Calculated properties

Formula  Symmetry  Case  Functional  Remark  Result  experiment
NaLaCo4P4  P4/mmm  -  r2SCAN+DMFT at 600 K with a fixed double counting, paramagnetic, with an assumed rate for phonons  with mostly assumed scattering  resistivity at 600 K by DMFT 57 μΩ cm; Seebeck coefficient at 600 K by DMFT -4 μV/K  -
Y2O2Se  P-3m1  temperature: 300  r2SCAN+rVV10  -  lattice thermal conductivity in its best direction at 300 K by the Boltzmann equation in r2SCAN 17.30 W/(m K); mean lattice thermal conductivity with one isotope of each element at 300 K by the Boltzmann equation in r2SCAN 17.33 W/(m K); share of the heat-carrying phonons' scattering that is by four-phonon collisions at 300 K by the Boltzmann equation in r2SCAN 4.6 %; free path beyond which half of the heat is carried at 300 K by the Boltzmann equation in r2SCAN 41.1 nm; lattice thermal conductivity along a at 300 K by the Boltzmann equation in r2SCAN 17.30 W/(m K); lattice thermal conductivity along b at 300 K by the Boltzmann equation in r2SCAN 17.30 W/(m K)  -
trigonal SnTi2Al2GeSiO13  No. 143  -  r²SCAN  -  energy of formation -2.78 eV/atom  -
LiAlSiTe4  Pm  -  r²SCAN  -  net moment 0.00 μB/atom  -
FeSi-type GaPt  -  -  r²SCAN  -  resistivity at 300 K of a square wire 8 nm wide in r2SCAN 64.1 μΩ cm  -
orthorhombic Al2NiSc  No. 63  -  r²SCAN  -  net moment 0.00 μB/atom  -
tetragonal CuPbOSe  No. 139  -  r²SCAN  -  net moment 0.00 μB/atom  -
orthorhombic ordered Na0.5Li0.5C6  No. 71  -  r²SCAN  -  energy of formation 0.00 eV/atom  -
ScSbO4  I41md  -  r²SCAN  -  density 5.39 g/cm³; cohesive energy 5.52 eV/atom  -
tetragonal BeCu6PdNi  No. 107  spin-orbit: if heavy  r²SCAN  -  phonon-limited resistivity at 300 K along the best direction in r2SCAN, with any correction for spin-orbit coupling 3.25 μΩ cm; ratio of the highest to the lowest resistivity by direction in r2SCAN, with any correction for spin-orbit coupling 1.34; phonon-limited resistivity at 77 K by Ziman's formula in r2SCAN, with any correction for spin-orbit coupling 0.51 μΩ cm; rise of the phonon-limited resistivity with temperature at 300 K in r2SCAN, with any correction for spin-orbit coupling 0.376 % per K; Drude lifetime of the electrons at 300 K in r2SCAN, with any correction for spin-orbit coupling 29.9 fs; plasma energy in r2SCAN, with any correction for spin-orbit coupling 6.79 eV  -
triclinic Zr3Sm2O9  No. 2  -  r²SCAN  -  electronic permittivity 4.63; lowest optical vibration at Γ 70 cm⁻¹; highest vibration at Γ, with the longitudinal shift 794 cm⁻¹; mean frequency of the polar vibrations 127 cm⁻¹  -
realgar (As4S4)  No. 14  -  r2SCAN+rVV10  -  energy of formation -0.14 eV/atom  formation enthalpy -36.4 kJ/mol for AsS (realgar (α), 298 K)